- MgO (Fm-3m), temperature: 300, carriers: electrons, doping: 19: AMSET in r2SCAN μ_n at room temperature from AMSET 234 cm2/V·s, AMSET-predicted Seebeck coefficient α at room temperature for 10¹⁹ cm⁻³ electron doping -148 μV K⁻¹, peak n-type thermoelectric power factor S²σ at room temperature from AMSET 4.3 μW/(cm K²); vs observed: electron mobility = 10 cm²/(V s) (rocksalt, 300 K, Hall mobility)
- Ba3Mg4Cd2As6 (No. 157), temperature: 300, bands: hse06, carriers: electrons, doping: 19: AMSET (r2SCAN's bands fitted to HSE06's, with spin-orbit coupling) μ_n at room temperature from AMSET 71 cm2/V·s, electron mobility μ_e at room temperature along the second-highest-mobility axis (AMSET) 96 cm2/V·s, POP share of the total electron scattering rate at room temperature (pure crystal) 98 %, polar optical phonon scattering rate of electrons in the pure crystal at room temperature 66.1 per ps, μ_n from AMSET at room temperature and 10¹⁹ electrons/cm³ 117 cm2/V·s, σ (AMSET, n_e = 10¹⁹ cm⁻³, T = 300 K) 188 S/cm
- CdZnGe2O6 (No. 146), temperature: 300, carriers: electrons, doping: 19: AMSET in r2SCAN μ_n at room temperature from AMSET 166 cm2/V·s, AMSET-predicted Seebeck coefficient α at room temperature for 10¹⁹ cm⁻³ electron doping -109 μV K⁻¹, peak n-type thermoelectric power factor S²σ at room temperature from AMSET 3.1 μW/(cm K²)
- InGaO3 (R3m), temperature: 300, carriers: electrons, doping: 19: AMSET in r2SCAN μ_n at room temperature from AMSET 351 cm2/V·s, AMSET-predicted Seebeck coefficient α at room temperature for 10¹⁹ cm⁻³ electron doping -106 μV K⁻¹, peak n-type thermoelectric power factor S²σ at room temperature from AMSET 3.7 μW/(cm K²); vs observed: InGaO3 (C2/m): electron mobility = 10 cm²/(V s) (film, 4e+20 carriers per cm³, Hall mobility)
- wurtzite beryllium sulfide (No. 186), temperature: 300, carriers: electrons, doping: 19: AMSET in r2SCAN μ_n at room temperature from AMSET 541 cm2/V·s, AMSET-predicted Seebeck coefficient α at room temperature for 10¹⁹ cm⁻³ electron doping -241 μV K⁻¹, peak n-type thermoelectric power factor S²σ at room temperature from AMSET 13.1 μW/(cm K²)
- HgZn4Te5 (No. 44), temperature: 300, bands: hse06, carriers: electrons, doping: 19: AMSET (r2SCAN's bands fitted to HSE06's, with spin-orbit coupling) μ_n at room temperature from AMSET 569 cm2/V·s, electron mobility μ_e at room temperature along the second-highest-mobility axis (AMSET) 558 cm2/V·s, POP share of the total electron scattering rate at room temperature (pure crystal) 98 %, polar optical phonon scattering rate of electrons in the pure crystal at room temperature 27.4 per ps, μ_n from AMSET at room temperature and 10¹⁹ electrons/cm³ 629 cm2/V·s, σ (AMSET, n_e = 10¹⁹ cm⁻³, T = 300 K) 1008 S/cm
- PbSb2O6-type strontium metaantimonate (No. 162), temperature: 300, carriers: electrons, doping: 19: AMSET in r2SCAN with spin-orbit coupling μ_n at room temperature from AMSET 43 cm2/V·s, AMSET-predicted Seebeck coefficient α at room temperature for 10¹⁹ cm⁻³ electron doping -169 μV K⁻¹, peak n-type thermoelectric power factor S²σ at room temperature from AMSET 3.1 μW/(cm K²)
- γ-magnesium orthogermanate, temperature: 300, bands: hse06, carriers: electrons, doping: 19: AMSET (r2SCAN's bands fitted to HSE06's, with spin-orbit coupling) μ_n at room temperature from AMSET 247 cm2/V·s, electron mobility μ_e at room temperature along the second-highest-mobility axis (AMSET) 247 cm2/V·s, POP share of the total electron scattering rate at room temperature (pure crystal) 96 %, polar optical phonon scattering rate of electrons in the pure crystal at room temperature 19.4 per ps, μ_n from AMSET at room temperature and 10¹⁹ electrons/cm³ 110 cm2/V·s, σ (AMSET, n_e = 10¹⁹ cm⁻³, T = 300 K) 177 S/cm
- Be2GeO4 (No. 14), temperature: 300, bands: hse06, carriers: electrons, doping: 19: AMSET (r2SCAN's bands fitted to HSE06's, with spin-orbit coupling) μ_n at room temperature from AMSET 190 cm2/V·s, electron mobility μ_e at room temperature along the second-highest-mobility axis (AMSET) 200 cm2/V·s, POP share of the total electron scattering rate at room temperature (pure crystal) 94 %, polar optical phonon scattering rate of electrons in the pure crystal at room temperature 17.2 per ps, μ_n from AMSET at room temperature and 10¹⁹ electrons/cm³ 67 cm2/V·s, σ (AMSET, n_e = 10¹⁹ cm⁻³, T = 300 K) 108 S/cm